First-principles data

α-cristobalite SiO2(101) with 4.9 single silanols per nm², reaction O-Mn(C5H5)* + H2O → O-Mn(OH)* + CpH (co-reactant's ligand exchange; following O-H* + MnCp2 → O-Mn(C5H5)* + CpH; the grafted Mn is bonded to one O and one OH of the surface), 1.63 nm² cell / transition-state theory on ωB97M-V//r²SCAN+rVV10 (remark: r2SCAN+rVV10 missed its lab check on barriers; a lower path may exist; the products lie above the transition state; the reference surface isn't in its lowest form; the reference surface relaxed to a lower form) / log10 of the rate constant of crossing the barrier in s⁻¹ (from the adsorbed state, 300 °C): 6.4 / log10 of the rate constant of crossing the barrier in s⁻¹ (from the adsorbed state, 400 °C): 7.4